Simulation summary

Calculations on AuMg2Sr8 [C2/m] with DFT (r2SCAN) yield a μ_0M of 0.018 T and a Fermi-level spin polarization of -4 %.
Calculations on TaK6As4 [P6_3mc] with r2SCAN+rVV10 yield a μ_0M of 0.031 T and a Fermi-level spin polarization of -99 %.
Calculations on TiNbV4 [F-43m] with DFT (r2SCAN) yield a μ_0M of 0.20 T and a Fermi-level spin polarization of -30 %.
With DFT (r2SCAN), we obtain for ZnCuZr6 [Pm-3] a μ_0M of 0.044 T and a Fermi-level spin polarization of -1 %.
With DFT (r2SCAN), we obtain for FeMn2Zr3 [P4/mmm] a μ_0M of 0.65 T and a Fermi-level spin polarization of -29 %.
With DFT (r2SCAN), we obtain for Zn8Co4Y [I4/mmm] a μ_0M of 0.37 T and a Fermi-level spin polarization of 2 %.
With r2SCAN+U, we obtain for CaNiO5As [P2_12_12_1] a μ_0M of 0.12 T.
With r2SCAN+U, we obtain for U3MnK2O11 [R-3c] a μ_0M of 0.23 T.
Calculations on NiMnBaAs2 [I-4m2] with DFT (r2SCAN) yield a μ_0M of 0.33 T and a Fermi-level spin polarization of 99 %.
With DFT (r2SCAN), we obtain for FeLa4 [Fdd2] a μ_0M of 0.016 T and a Fermi-level spin polarization of 26 %.
Calculations on Tl3Ce2ScS6 [C2/m] with r2SCAN+rVV10 yield a μ_0M of 0.074 T.
With DFT (r2SCAN), we obtain for CdCu2Gd2 [P4/mbm] a μ_0M of 1.68 T and a Fermi-level spin polarization of 16 %.
With DFT (r2SCAN), we obtain for NiHgO [Cmmm] a μ_0M of 0.33 T and a Fermi-level spin polarization of -28 %.
Calculations on RuCoMn14 [Cmmm] with DFT (r2SCAN) yield a μ_0M of 0.45 T and a Fermi-level spin polarization of 0.0 %.
Calculations on CeLiRb2I6 [Fm-3m] with r2SCAN+U yield a μ_0M of 0.026 T.
Calculations on Rh6RuTi [P4/mmm] with DFT (r2SCAN) yield a μ_0M of 0.17 T and a Fermi-level spin polarization of 24 %.
With DFT (r2SCAN), we obtain for Ni3Co8 [C2/m] a μ_0M of 1.66 T and a Fermi-level spin polarization of -66 %.
Calculations on NpNaK2Cl6 [P2_1/c] with r2SCAN+U yield a μ_0M of 0.16 T.
Calculations on PuLiNa2Br6 [R3] with r2SCAN+rVV10 yield a μ_0M of 0.20 T.
With r2SCAN+U, we obtain for SrNi(SO4)2 [R-3] a μ_0M of 0.17 T.
With DFT (r2SCAN), we obtain for K2Na2IO6 [C2/m] a μ_0M of 0.067 T.
With DFT (r2SCAN), we obtain for Ir2Rh3La8 [C2/m] a μ_0M of 0.012 T and a Fermi-level spin polarization of 17 %.
With DFT (r2SCAN), we obtain for Pt4NiCa2Si3 [P-4m2] a μ_0M of 0.030 T and a Fermi-level spin polarization of -16 %.
With DFT (r2SCAN), we obtain for La8Ni2Ru [C2/m] a μ_0M of 0.031 T and a Fermi-level spin polarization of -1 %.
With DFT (r2SCAN), we obtain for Ru3FeV2 [P4/mmm] a μ_0M of 0.53 T and a Fermi-level spin polarization of -61 %.
Calculations on RuRhSr2O6 [R-3] with DFT (r2SCAN) yield a μ_0M of 0.29 T.
With r2SCAN+U+rVV10, we obtain for VRb2Cl6 [Immm] a μ_0M of 0.050 T.
Calculations on Pt9Ni2Mo [P4/mmm] with DFT (r2SCAN) yield a μ_0M of 0.29 T and a Fermi-level spin polarization of -20 %.
Calculations on IrCsCl6 [R-3m] with r2SCAN+rVV10 yield a μ_0M of 0.10 T and a Fermi-level spin polarization of -100 %.
Calculations on PuNp2Rb3S6 [C2/m] with r2SCAN+rVV10 yield a μ_0M of 0.44 T.
Calculations on PtLa6O12 [R-3] with DFT (r2SCAN) yield a μ_0M of 0.076 T.
With DFT (r2SCAN), we obtain for GaFe6Sc12 [Im-3] a μ_0M of 0.26 T and a Fermi-level spin polarization of -21 %.